Crystal & System & Method & Remark & a-axis soft-mode frequency [cm-1] & Soft phonon frequency for polarization along b [cm-1] & ω$_{soft}$ (E ∥ c) [cm-1] & Relative weight of the soft mode in the phonon part of the permittivity (E ∥ a) & Fraction of the b-axis ionic permittivity due to the soft mode & Δε$_{soft}$/ε$_{ion}$ along c \\
\hline
KTaO$_{3}$ crystallized in a perovskite lattice & (110) film at 0% biaxial strain, space group Pm-3m, pseudocubic axes a ≤ b & DFT (LDA) & the same calculation in r2SCAN+rVV10 missed its lab check; r2SCAN+rVV10 missed a lab check of how strain shifts anatase's soft mode; the soft mode is very sensitive to the pseudopotentials & 102 & 102 & 104 & 0.94 & 0.94 & 0.94 \\
rutile TiO$_{2}$ supercell (16 formula units) containing 1 interstitial H plus 1 Er substituting for Ti & lowest arrangement found, stress-free, space group P1, the ideal rutile cell's axes a ≤ b & r2SCAN+rVV10 & this method missed its lab check; the rutile cell can't hold a distortion that may lower it; the cell is polar, so this may be a frozen ferroelectric's response; undoped rutile TiO2 comes out much too soft & 40 & 51 & 52 & 0.17 & 0.37 & 0.18 \\
Ruddlesden-Popper phase Sr$_{5}$Ti$_{4}$O$_{13}$ with 1 K-for-Sr and 1 Ta-for-Ti substitutions per 2 formula units & lowest arrangement found, stress-free, space group C2, the ideal Ruddlesden-Popper cell's axes a ≤ b & r2SCAN+rVV10 & this method missed its lab check; the cell is polar, so this may be a frozen ferroelectric's response & 92 & 93 & 231 & 0.20 & 0.15 & 0.12 \\